Crystal & Symmetry & Case & Method & Remark & Result \\
\hline
reaction 31 Ni(acac)2(g) + 12 SiHCl3(g) + 43 H2(g) → Ni31Si12(s) + 62 CH2CCHCCH(g) + 36 HCl(g) + 124 H2O(g) & - & acac: acetylacetonate & rev-vdW-DF2 & this method missed its lab check, putting depositions too far uphill & ΔE$_{elec}$ of reaction 240.82 eV; free energy of reaction, ΔG$_{r}$, at 200 °C and a partial pressure of 1 bar for each gas 115.34 eV; free energy of reaction, ΔG$_{r}$, at 300 °C and a partial pressure of 1 bar for each gas 90.83 eV; free energy of reaction, ΔG$_{r}$, at 400 °C and a partial pressure of 1 bar for each gas 66.55 eV \\
the first transition state in the aqueous cleavage of the Si-Si bond of Si(OH)2-Si on an edge of a ten-atom cage cut from silicon and capped with H, as on a (100) face (a cluster model of silicon) by NH2O⁻ & - & 3 further explicit waters, etchant at 1 mol/L, associative path; at this point: Si-O forms & B3LYP-D4/C-PCM & - & silicon–silicon separation along the bond to the leaving group 2.358 angstrom; magnitude of the imaginary wavenumber 117 cm-1; forming Si–O bond distance 2.468 angstrom; angle θ between the incipient bond and the bond to the leaving group (LG) 81 ° \\
monoclinic zirconium dioxide & P2$_{1}$/c & Y–F defect pair (Y$_\text{Zr}$–F$_\text{i}$), charge -2, atom: Y with 7 O at 2.21 to 2.43 Å and 1 F at 2.43 Å, part of the defect & r2SCAN ΔSCF & such values missed their lab check, which had only other elements & Y 3d core-level shift with respect to Y_Zr in the -1 charge state 0.17 eV; Y 3d initial-state CLS vs. Y_Zr (q = -1) 0.20 eV; final-state contribution to the Y 3d core-level shift relative to Y on the Zr site in charge state -1 -0.03 eV \\
hydroxyl-covered monoclinic HfO$_{2}$(001) with a bridging OH density of 7.6 × 10¹⁴ cm⁻² & - & surface Hf atom (bonded to 6 O, and to O of the adsorbate; 1.1 Å below the adsorbate-free surface's top heavy atom) beside intact adsorbed acetic acid, coverage 0.95 per nm² & r2SCAN+rVV10 & at best metastable, as a reacted form is lower & shortest Hf–O bond length 1.99 angstrom; longest Hf-O bond distance 2.24 angstrom; Hf–O bond length to the adsorbate 2.29 angstrom \\
reaction of HF with GaF$_{2}$(H$_{2}$O)–OGa(OH)$_{2}$(H$_{2}$O) (model compound for Ga$_{2}$O$_{3}$) that cleaves the Ga–O linkage in aqueous solution & - & 3 further explicit waters, etchant at 1 mol/L, a path on which the metal first binds the new group & r2SCAN-D4/SMD//B3LYP-D4 & this method missed its lab check; the change with temperature is unreliable; the metal has fewer neighbors than in many solids, so may react far more easily than its film; the metal may hold too few waters; ωB97M-V's barriers on metals are below measured ones; forms with a further bridge, which can be much lower, were left out & log10 k (Eyring, per bond, k in s⁻¹, 80 °C, 1 M etchant) 6.6 \\
indium gallium oxide (amorphous, 2 In per 1 Ga) & - & O atom (neighbours Ga at 1.90 Å (which has 5 O), In at 2.03 Å (4 O), In at 2.04 Å (5 O)), defect-free, quenched sample 1, 1 eV broadening, energy scale calibrated to ZnO's measured peak & LAK with a full core hole on r2SCAN geometries & such values missed their lab check; a learned potential made the glass & energy position of peak 5 of 5 in the O K-edge X-ray absorption near-edge structure 546.6 eV \\
4H-SiC(11$\bar{2}$0), clean before adsorbing 1.9 I nm⁻² & - & reaction I(g) → I(surface), 1.07 nm² cell & RPBE//r2SCAN+rVV10 & r2SCAN+rVV10 missed its lab check on metals & coverage-averaged reaction energy, 0 → this coverage -1.97 eV \\
bare Mo(110) & - & O atom (bonded to C and Hf) of intact adsorbed Hf(OEt)4, coverage 0.65 per nm² & r2SCAN+rVV10 & - & bond length d(O-C) 1.40 angstrom; bond length d(O-Hf) 1.92 angstrom; perpendicular height above the outermost heavy atom of the adsorbate-free substrate 4.0 angstrom \\
zinc-blende SiGe & - & substitutional Au on the Si site (Au$_\text{Si}$), an ordered alloy, net spin 2 μB at charge +1 and 1 μB at charge 0 & DFT-r2SCAN & the spin is unsure; a lower electronic state was found; such energies were too low in their lab check & classical (Franck-Condon) emission energy for radiative electron capture at charge +1 0.67 eV; Franck-Condon photoionization energy for hole release from charge +1 0.10 eV \\
reaction Ti(N(CH3)2)3(Cp)* → Ti(N(CH3)2)2(Cp)* + N(CH3)2* on Si-terminated C54-TiSi2(111) precovered with 17.6 Ti per nm² & - & 1.82 nm² cell & rev-vdW-DF2 & this method missed its lab check on clean surfaces' barriers; the program warned about an electronic state; an adsorbed state may be short-lived; the surface itself rearranges & reaction barrier measured from the adsorbed reactant 0.57 eV \\
w-GaN:Nd with Nd at 33.3% of cation sites & - & stress-free, one quasi-random Ga32Nd16N48 cell & DFT-HSE06 & not checked against measurements & cell length a 3.437 angstrom; unit-cell parameter c 5.442 angstrom \\
uncovered (111) face of palladium & - & C atom (in C2H5Zn; bonded to 3 H and C) of the adsorbed product of the step ZnEt2 → ZnEt* + Et*, coverage 0.95 per nm² & RPBE ΔSCF on r2SCAN+rVV10 geometries & not checked against measurements; the product may have lower forms & C 1s CLS (reference: C bonded to 3 H and C in gas-phase Et2Zn, work function φ of the adsorbate-free surface added) -1.27 eV \\
a-SiOₓ (x = 1.5, Si$_{44}$O$_{66}$ model) & - & reaction Si-Si + H2 → Si-H + H-Si of one molecule with one Si-Si bond, at one 2.36 Å bond picked for a low transition state and for a low product, with the attacked Si bonded to 2 O and 2 Si, and the leaving Si to 2 O and 2 Si at angles of 100°, 101° and 108° to the bond & r2SCAN+rVV10 & the glass is a bond-switching model & computed HOMO–LUMO gap at Γ of the initial molecule-free cell 3.02 eV; computed Γ-point band gap of the supercell in the pre-reaction complex 3.11 eV; computed E$_{g}$ (supercell, Γ, product state) 3.43 eV \\
amorphous 1:4:1 indium-gallium-zinc oxide & - & O atom (neighbours Ga at 1.86 Å (which has 5 O), Ga at 1.88 Å (5 O), Ga at 1.91 Å (5 O)), defect-free, quenched sample 7, 1 eV broadening, energy scale calibrated to ZnO's measured peak & r2SCAN with a full core hole & such values missed their lab check; a learned potential made the glass & O K-edge absorption threshold (taken at a cross-section of 0.25 Mb) 532.71 eV; intensity-weighted mean energy of the O K-edge absorption (528–548 eV) 539.18 eV; O K-edge XAS peak position (1st of 2 peaks) 535.2 eV; O K-edge photoabsorption peak location (no. 2 of 2) 542.1 eV \\
zirconium silicate & I4$_{1}$/amd & P–H defect pair (P$_\text{Si}$–H$_\text{i}$), in its lowest form at each charge & DFT-r2SCAN & not checked against measurements & lowest principal elastic dipole moment at charge 0 (positive sign: defect expands the lattice) -3.3 eV; middle principal value of the elastic dipole tensor P$_{ij}$ at q = 0 (positive = expands the crystal) 0.8 eV; P$_{1}$ in the 0 charge state (elastic dipole principal values ordered P$_{1}$ ≥ P$_{2}$ ≥ P$_{3}$, positive for dilatation of the crystal) 4.1 eV \\
amorphous 1:3:6 indium-gallium-zinc oxide & - & Zn atom (bonded to 4 O; 2.97 Å from the defect) at interstitial H (charge -1; as a hydroxyl; nearest metals Zn at 2.2 Å, Zn at 2.4 Å, Ga at 2.4 Å, Zn at 2.7 Å and Zn at 2.8 Å) & HSE06 on r2SCAN geometries & such values missed their lab check; a learned potential made the glass; metals trap two of the electrons, and in HSE06 such forms are almost never as stable as charge +1; includes a lasting rearrangement of the glass & ⁶⁷Zn quadrupolar coupling constant C_Q 28.9 MHz \\